Computed values

magnesium cyanamide (R-3m) (under biaxial strain of -1% in the (11-20) plane) was studied in HSE06+BSE, where its binding energy of the lowest direct exciton equals 1.415 eV and its refractive index at 589 nm with excitons equals 1.929. Within LDA, Au2BaPd (R-3m) is found to have a lowest optical phonon at the zone centre (negative if imaginary) of 61.37 cm⁻¹. Within BLYP+D3(BJ), Br5PRb2 (I4mm) is found to have an energy of formation of -1.6 eV per atom. Within r2SCAN, TiTaWMo (Pmmm) is found to have a resistivity at 300 K of 16 μΩ cm. Experimentally, unstrained CdS (zincblende, F-43m) has a band gap of 2.4 eV (300 K, direct). zinc-blende cadmium sulphide (F-43m) (-2% axial strain in the [110] direction) was studied in PBEsol, where its calculated band gap equals 0.9 eV. Within PBEsol, AgPd5Te (P4/mmm) is found to have a volume of 17 Å³ per atom. Within r2SCAN, Cs2F6Pb (P-3m1) (external pressure of 4.5 GPa) is found to have a volume of 18 Å³ per atom. CuGeInS4 (I-4) (under biaxial strain of +1% in the (100) plane) was studied in r2SCAN, where its volume equals 23 Å³ per atom. Within PET-OMAD-S+D3(BJ) (machine-learned potential), ordered ZnS0.75Se0.25 (Amm2) is found to have a mean lattice thermal conductivity at 300 K of 18.98 W/(m K) and a mean lattice thermal conductivity at 300 K with a single isotope of each element of 20.12 W/(m K). Within HSE06+D3(BJ), Mo3S7SnTe (P3m1) is found to have an elastic constant C33 of 75.40 GPa, an elastic constant C44 of 10.14 GPa and a Poisson's ratio (Hill average) of 0.274. LiNiPbSc (F-43m) was studied in rVV10, where its energy of formation equals -0.4 eV per atom. Within r2SCAN50+SOC, CdTlGaSe2Te2 (C2) (on the lattice of CdInGaSe2Te2) is found to have a calculated smallest direct gap of 3.083 eV.